{"formula": "Si0.5Ge0.5(100)-(2×1), with one H on each dimer atom", "case": "recoil ejection of H from the surface, kick along the outward normal to the H atom, which has 1 H-Si bond to the surface and lies 0.08 Å below the highest atom, 1.22 nm² cell at 0 K", "xc": "RPBE on r2SCAN geometries", "remark": "not checked against measurements", "energy cost of removing a neutral hydrogen atom with all atomic positions fixed [eV]": 3.34}
{"formula": "Y–O bond cleavage in Y(OH)F(H2O)-OY(OH)2(H2O) (a cluster model of Y2O3) by HF together with H3O⁺ in aqueous solution", "case": "3 additional explicit water molecules, 1 M pre-associated etchant, alternative to the lowest pathway found, incoming group binds to the metal first", "xc": "r2SCAN-D4/SMD//B3LYP-D4", "remark": "this method missed its lab check; the metal has fewer neighbors than in many solids, so may react far more easily than its film; the metal may hold too few waters; ωB97M-V's barriers on metals are below measured ones; forms with a further bridge, which can be much lower, were left out", "ΔG‡ at 25 °C (maximum rise in G from the reactants or any prior minimum) [kJ/mol]": 51.1}
{"formula": "Gd-doped layered hexagonal GaN (33.3% of cation sites, layers held flat)", "case": "lattice-matched in plane to wurtzite (0001), biaxially strained by 0%, one SQS supercell (Ga32Gd16N48)", "xc": "r2SCAN+rVV10", "V per cation [Å^3]": 26.74, "ratio of lattice constants c/a": 1.565, "half the trace of the in-plane stress tensor (tensile positive) [GPa]": -11.2}
{"formula": "Ge(100)(2×1) with 0.5 ML OH and 0.5 ML H paired on each dimer, with OH confined to one side of the row", "case": "surface Ge atom (bonded to O and 2 Ge, and to F of the adsorbate; 1.5 Å below the adsorbate-free surface's top heavy atom) beside reacted F2 (split into 2 × F (on Ge)), θ = 0.78 nm⁻²", "xc": "r2SCAN+rVV10", "remark": "other products may be lower", "Ge-O bond distance [Å]": 1.81, "shortest Ge–Ge bond length [Å]": 2.44, "Ge-Ge bond length (max) [Å]": 2.46, "length of the Ge-F bond to the adsorbed species [Å]": 1.75}
{"formula": "the reaction AlH2(Cp)* → AlH2* + (Cp)* on Al-terminated NiAl(100)", "xc": "harmonic transition-state theory on rev-vdW-DF2", "remark": "this method missed its lab check on barriers; the barrier may be far too high, as the top wasn't joined to the reactant; no saddle, as the path falls straight to the products", "log10 k_b (s⁻¹ per site, unit coverages) at 300 °C": 4.6, "log10 of the reactive sticking probability at 300 °C": 0.0}
{"formula": "Ru2Al3", "sg": "I4/mmm", "case": "Nb diffusion via vacancies, replacing aluminum, with an aluminum-site vacancy as its partner", "xc": "r2SCAN", "remark": "this method missed its lab check; a lower, disordered structure isn't counted; an upper bound", "diffusion activation energy at constant vacancy concentration [eV]": 1.28}
{"formula": "(0001) surface of α-quartz SiO2 bearing 9.7 geminal silanols per nm²", "case": "band of the O-H stretch of hydrogen-bonded OH bonded to Si (the lower in wavenumber of 2 such; 2 modes per cell) at the reacting site before the step O-H* + SiMe3(NMe2) → O-SiMe3* + HNMe2, supercell cross-section 1.4 nm²", "xc": "r2SCAN+rVV10", "remark": "such values missed their lab check in r2SCAN+rVV10", "intensity-weighted centroid of the harmonic frequencies [cm-1]": 3420, "harmonic wavenumber after deuteration (H → D) [cm-1]": 2497}
{"formula": "gaseous Ru(C6H6)2", "case": "name: bis(benzene)ruthenium", "xc": "G0W0@ωB97X-D3(BJ)//ωB97X-D3(BJ)", "remark": "not checked against measurements", "IE of occupied level 19, numbered from the top with degenerate levels merged [eV]": 17.9, "IE of occupied level 20, numbered from the top with degenerate levels merged [eV]": 18.4, "IE of occupied level 21, numbered from the top with degenerate levels merged [eV]": 18.9, "IE of occupied level 22, numbered from the top with degenerate levels merged [eV]": 20.0, "IE of occupied level 23, numbered from the top with degenerate levels merged [eV]": 22.2, "IE of occupied level 24, numbered from the top with degenerate levels merged [eV]": 23.0}
{"formula": "hydroxylated m-HfO2(001) surface with 7.6 nm⁻² of bridging OH", "case": "reaction O-AlMe2* + H2O → O-AlMe(OH)* + CH4 (co-reactant's ligand exchange; following O-H* + AlMe3 → O-AlMe2* + CH4; the grafted Al is bonded to two O and one OH of the surface), slab area 1.06 nm² per cell", "xc": "HSE06-D3(BJ)//r2SCAN+rVV10", "calculated thin-slab band gap including surface states before the reaction [eV]": 4.78, "highest occupied orbital energy E_HOMO of the unreacted slab (vacuum level at zero) [eV]": -6.77, "pre-reaction slab LUMO (vs. vacuum) [eV]": -1.99, "calculated E_gap (thin slab, incl. surface states, after reaction, any gas product removed) [eV]": 5.16, "highest occupied level of the slab relative to the vacuum level after the reaction and removal of any gaseous product [eV]": -7.19, "energy of the slab's lowest unoccupied state relative to the vacuum level after reaction and removal of any gas-phase product [eV]": -2.03}
{"formula": "W(110) with no preadsorbed species", "case": "band of the antisymmetric N-C stretch of CH3 bonded to N (mixed with the rock of CH3 bonded to N; the lower in wavenumber of 2 such; one mode per cell) at the reacting site after the step SiMe3(NMe2) → SiMe3* + NMe2*, supercell cross-section 1.1 nm²", "xc": "PBEsol", "remark": "not checked against measurements; the product may have lower forms", "out-of-plane IR intensity per cell [km/mol]": 0.0}
{"formula": "amorphous InGaZnO4 (a-InGaZnO4)", "case": "Ga atom (with a share of the trapped electrons; neighbours O at 1.89 and 1.95 Å; H at 1.62 Å; nearest metal In at 2.61 Å; 1.59 Å from the defect) at an O vacancy with one H 2.6 Å away (charge -1; as H on metal; the missing O was bonded to 1 In, 1 Ga and 1 Zn; the metals nearest to the vacant site are In at 1.5 Å, Ga at 1.6 Å, Ga at 2.6 Å, Ga at 3.5 Å and Ga at 3.6 Å)", "xc": "r2SCAN ΔSCF", "remark": "not checked against measurements; a learned potential made the glass; the structure isn't a minimum in HSE06; metals trap two of the electrons, and in HSE06 such forms are almost never as stable as charge +1; without the cell's charged background, about 0.2 eV higher per unit of positive charge", "Ga 2p XPS binding energy shift vs. the mean over Ga atoms in the defect-free film [eV]": -0.56}
{"formula": "c-BN", "case": "substitutional Mg on the B site, charge 0, spin 1/2, about C3v symmetry, nucleus: Mg with 4 N at 1.82 to 1.87 Å, part of the defect, 1.87 Å from the atom with the most spin", "xc": "r2SCAN on HSE06 geometries", "magnesium-25 quadrupole coupling constant eQV_zz/h [MHz]": 13.0, "atomic spin population (Voronoi partitioning) [electrons]": 0.021}